DFT results

## rhombohedral Al$_2$Ga$_3$AsSb$_4$ (#160), -2.4% uniaxial deformation along [0001]
rev-vdW-DF2 results
density of states within about 0.2 eV of the Fermi energy: 0.053 states/eV per atom

## tetragonal Cu$_3$Co$_4$Ti (#139)
PET-OMat-S (machine-learned potential) results
polycrystalline shear modulus in the Voigt-Reuss-Hill approximation: 67.13 GPa
aggregate Young's modulus Y (VRH): 177.1 GPa
elastic stiffness coefficient c$_{11}$: 227.5 GPa
elastic stiffness coefficient c$_{12}$: 148.8 GPa
elastic stiffness coefficient c$_{13}$: 135.2 GPa
elastic stiffness coefficient c$_{33}$: 189.7 GPa

## cubic GaRhNbLi (#216)
MS1 results
electron effective mass m*: 0.29 m₀

## cubic V$_3$TiC$_4$ (#221)
r2SCAN-L results
cell volume per atom: 9 Å³ per atom

## rhombohedral CdCN$_2$ (#166), uniaxial ε_[1-100] = +1.5%, ε$_⊥$ = 0
r2SCAN results
calculated E$_g$: 2.7 eV

## vacancy-ordered double perovskite Cs$_2$TeI$_6$
HSE06 results
cell volume per atom: 48 Å³ per atom

## rhombohedral Bi$_2$CuRuO$_6$ (#146), P = 2 GPa
LDA results
remark: not the ground state; doubtful
cell volume per atom: 12 Å³ per atom

## 3R-NbS$_2$ (#160)
GFN1-xTB (tight binding) results
remark: doubtful: it relaxed to a cell whose proportions differ from the given one's by over 8%
cell volume per atom: 16 Å³ per atom

## rhombohedral GaIn$_3$P$_3$Sb (#160), +3% uniaxial deformation along [1-100]
PBEsol results
lowest zone-center optical phonon frequency (negative if imaginary): 36.90 cm-1

## orthorhombic ThCs$_2$Br$_2$Cl$_3$I (#42)
MACE-MPA-0 (machine-learned potential) results
cell volume per atom: 44 Å³ per atom

## orthorhombic ZnPb$_2$S$_3$ (#63)
r2SCAN results
hole conductivity effective mass (directional harmonic mean): 0.539 m₀

## ZrTi2AlB (P4/mmm)
PET-MAD-S 1.6 (machine-learned potential) results
polycrystalline shear modulus in the Voigt-Reuss-Hill approximation: 85.41 GPa
aggregate Young's modulus Y (VRH): 208.0 GPa
elastic stiffness coefficient c$_{11}$: 277.8 GPa
elastic stiffness coefficient c$_{12}$: 47.91 GPa
elastic stiffness coefficient c$_{13}$: 38.11 GPa
elastic stiffness coefficient c$_{33}$: 302.2 GPa